DFT results

We ran PBEsol on In$_{3}$AlP$_{2}$As$_{2}$ (Cm) (+3% (100) biaxial strain) and found that its calculated band gap is 0.33 eV.
When TiTa$_{8}$AlC$_{6}$ (P$\bar{6}$m2) (-1.2% (0001) biaxial strain) is calculated with PBEsol, the lattice constant a is 3.066 Å, the lattice constant c is 24.70 Å, the density is 13.17 g/cm³, the mean distance to the nearest neighbour is 2.265 Å, the shortest distance from C to its first shell of neighbours is 2.147 Å and the longest distance from C to its first shell of neighbours is 2.220 Å.